Task: estimate the r²SCAN ΔSCF on r²SCAN+rVV10 geometries result for a C atom (in C10H16, which has no bond to the surface; bonded to H and 3 C) of reacted Sr(C5Me5)2 (split into C10H15Sr (on O) and C10H16 (with H from the slab, with no bond to the surface)) on α-cristobalite SiO2(101) surface with 4.9 single silanol groups per nm² (areal coverage of 0.61 per square nanometer) (remark: its lab check passed, but had no case like this; other products may be lower).
Answer: E_B(C 1s) (adsorbate-free surface E_vac = 0, calibrated to one experimental line) 290.04 eV

Q: What does PBEsol ΔSCF on r²SCAN+rVV10 geometries give for a C atom (in C4F5; bonded to 2 F and C; C-F 1.32 Å, C-C 1.33 Å) of reacted hexafluorobutadiene (split into C4F5 (on O) and F (on Hf)) on amine-functionalized monoclinic HfO2(001) bearing 3.8 bridging NH2 and 3.8 bridging OH groups per square nanometer (areal coverage of 0.95 per square nanometer) (remark: its lab check passed, but had no case like this; the surface is metastable, as it has a lower form; other products may be lower; less sure, as electrons probably drifted into a level that the hole pulls down)?
A: The E_B(C 1s) (adsorbate-free surface E_vac = 0, calibrated to one experimental line) is 293.84 eV.

Q: What does HSE06 ΔSCF on r²SCAN+rVV10 geometries give for a C atom (bonded to 3 H and C; 1.8 Å above the adsorbate-free surface's top heavy atom) of intact adsorbed acetylacetone (enol) on (0001) face of alpha-phase Al2O3, hydroxylated to 5.1 terminally bound and 5.1 bridge-bonded OH per nm² (areal coverage of 0.73 per square nanometer) (remark: a bond of the surface opens)?
A: The E_B(C 1s) (adsorbate-free surface E_vac = 0, calibrated to one experimental line) is 291.45 eV.

Q: What does RPBE ΔSCF on r²SCAN+rVV10 geometries give for a C atom (in a molecule with no bond to the surface; bonded to 2 H, N and C; one of 2 alike) of intact adsorbed SiMe3(NEt2) on Ru(0001) with 1 ML of H in fcc sites (areal coverage of 0.99 per square nanometer) (remark: its lab check passed, but had no case like this; at best metastable, as a reacted form is lower)?
A: The C 1s binding energy (referenced to the Fermi level, calibrated to one measured line) is 284.85 eV.